First-principles data

[r2SCAN meta-GGA] Zr5Nb11N4 (P4mm): volume = 16.0 Å³ per atom
[r2SCAN+rVV10] (211) β-Ni3Sb surface, spin-restricted: surface energy = 1.64 J/m²
[r2SCAN meta-GGA] Sr2Au(PO4)2 (C2/m): formation energy = -2.53 eV per atom
[r2SCAN+rVV10] CsK2Br3 (Cmcm): density = 2.59 g/cm³, cohesive energy = 3.07 eV/atom
[r2SCAN meta-GGA] La6Pd7Bi6 (Cm): formation energy = -1.02 eV per atom
[r2SCAN+rVV10] TlLaSe4 (P4/nbm): density = 6.44 g/cm³, cohesive energy = 4.02 eV/atom
[GGA-PBE] Sc2Tl (P6_3/mmc): volume = 23.4 Å³ per atom
[r2SCAN meta-GGA] BaNiC2 (I-4m2): formation energy = -0.09 eV per atom